Task: estimate the PBEsol+DMFT result for Ru2GaAl (Fm-3m, #225).
Answer: largest lasting moment of a d shell in the paramagnet 0.139 μB, largest instantaneous moment of a d shell 1.437 μB and mass enhancement of the quasiparticles 1.210